| crystal | method | remark | log10 of the forward rate constant in s⁻¹ (200 °C) | log10 of the forward rate constant in s⁻¹ (300 °C) | log10 of the forward rate constant in s⁻¹ (400 °C) | log10 of the backward rate constant in s⁻¹ (300 °C, per site at unit coverages) |
|---|---|---|---|---|---|---|
| the reaction CH3CH2C* → CH3CHC* + H* on Ir(100) | harmonic transition-state theory on rev-vdW-DF2 | this method missed its lab check on barriers | 6.8 | 7.9 | 8.6 | 6.6 |